DFT-r2SCAN run on NbSi₃C₄ (R3m, No. 160) finished: formation energy = -0.14 eV per atom
MACE-MPA-0 (machine-learned potential) run on ordered Sn₀.₂₅Si₀.₂₅Ge₀.₅ (P3m1, No. 156) finished: volume = 25.5 Å³ per atom
DFT-PBEsol run on Ti₃VO₈ (C2/m, No. 12), neutral antisite vanadium on the Ti sublattice (site 1 of 2), 36-atom supercell, referenced to the pure elements finished: formation energy = 2.05 eV
PET-MAD-S 1.6 (machine-learned potential) run on HfNb₃S₈, nanosheet finished: highest zone-centre vibration of the computed cell = 366.8 cm⁻¹
HSEsol run on Ti₃GeO₈ (P3m1, No. 156) finished: calculated band gap = 5.06 eV
HSE06@PBE run on ordered Ga₀.₅Al₀.₅P(112̄0) slab (R3m, No. 160), slab thickness = 5.8 Å finished: ionization potential = 6.03 eV
PBE+D3(BJ) run on WTaS₂Se₂ (P3m1, No. 156), neutral antisite W on the Ta sublattice (W_Ta), 24-atom supercell, referenced to the pure elements finished: formation energy = 0.66 eV
DFT (LDA) run on Hf3Zr2S5Te5 (P3m1) finished: density of states within about 0.4 eV of the Fermi level = 0.268 states/eV per atom